DFT results

r2SCAN+D3(BJ) run on trigonal Mo4Se5Te3 (P3m1) finished: formation energy = -0.6 eV per atom
LDA run on WMn2Ni (P4/mmm) finished: DOS near EF (about ±0.2 eV) = 1.087 states/eV per atom, average band velocity magnitude at EF = 2.977 10⁵ m/s, spin polarization P close to the Fermi level = 5.39 %, highest spin moment of any atom = 0.392 μ_B
rVV10 run on triclinic C18H12N2Se2 (P-1), at 4 GPa finished: DOS near EF (about ±0.4 eV) = 0.056 states/eV per atom
HSE06+D3(BJ) run on TaSn2Pt2Se10 (P-3m1) finished: DOS near EF (about ±0.4 eV) = 0.151 states/eV per atom
PBEsol run on LiAgC2 (P-6m2), -3% biaxial strain in the (0001) plane finished: volume per atom = 15 A^3/atom
LDA run on tetragonal LiO2Br (P4_2/ncm), -2.4% biaxial strain in the (001) plane (remark: doubtful: it relaxed to a cell whose proportions differ from the given one's by over 8%) finished: strain-induced change in total energy = 3.682 meV atom⁻¹, direction-averaged in-plane stress σip (positive for tension) = -2.062 GPa
r2SCAN+D3(BJ) run on triclinic C7H5NS5 (P-1), -0.5% uniaxial strain along [100] finished: effective mass of electrons = 1.65 m₀
HSE06+D3 run on orthorhombic hydrogen chloride (Pnma), at 6 GPa finished: calculated direct band gap = 6.791 eV, hole effective mass (harmonic mean over directions) = 1.011 m₀
vdW-DF3-opt1 run on trigonal InBi4Se7 (P-3m1) finished: DOS near EF (about ±0.4 eV) = 0.242 states/eV per atom
HSE12 run on PbBF5 (Pmn21) finished: calculated bandgap = 7.3 eV
PBEsol run on Ru2NiSn (P4/mmm) finished: c13 = 201.1 GPa, c33 = 304.0 GPa, c44 = 169.8 GPa, Hill-averaged Poisson ratio = 0.302, speed of sound (longitudinal, polycrystalline) = 5.804 km/s, speed of sound (shear waves, polycrystal) = 3.091 km/s
TASK run on monoclinic MnNiV2O7 (C2) (remark: not the ground state) finished: magnetic moment = 0.6 μB/atom
LDA run on Rh5Co (P2/m), spins 120° spiral finished: magnetic moment = 0.0 μB/atom
HSE06 run on B2 MnPd, -2% biaxial strain in the (111) plane (remark: not the ground state) finished: calculated bandgap = 0.0 eV [lab value: unstrained MnPd (P4/mmm): band gap = 0 eV (metallic, no gap)]
r²SCAN run on Mg2Ga6N (Fm-3m) finished: formation energy = 0.2 eV per atom
PET-OMat-S (machine-learned potential) run on monoclinic Sr2CaRhS6 (P2_1/c) finished: wavenumber of the lowest-lying optical phonon at the Brillouin zone centre (negative if imaginary) = 48.48 1/cm